r²SCAN+rVV10 gives the etch step (*O)2SiF2 + HF(g) + HF(g) → (*O)SiF3 + *OH + HF(g) (HF breaking the Si-O back bond, with a second HF as the proton's relay) on α-quartz SiO2(0001) with 9.7 F per nm² (1.44 nm² cell) (remark: not checked against measurements; a better way to the gas may need less) an energy required to desorb the volatile reaction product of 0.36 eV. HSE06-D3(BJ)//r²SCAN+rVV10 with a ωB97M-V cluster correction predicts that the etch step (*Si)3Si• + Br2(g) → (*Si)3SiBr + Br(g) (the dangling bond taking Br from Br2) on Si(111) capped by a monolayer of F, one on each topmost Si (1.15 nm^2 surface supercell) (remark: not checked against measurements) has a desorption energy of the gaseous reaction product of 0.07 eV. HSE06-D3(BJ)//r²SCAN+rVV10 predicts that the reaction H* + H* → H2(g) (recombinative desorption) at facing atoms of two dimer rows (Ge-H and Ge-H) on otherwise clean Si(001)-2×1 (2.36 nm² cell) (remark: not checked against measurements; a bare dimer is flat rather than buckled in some state; a state with two lone dangling bonds may have a lower, spin-polarized form; includes a rearrangement after desorption) has an energy cost of desorbing the gaseous product from the surface of -0.54 eV.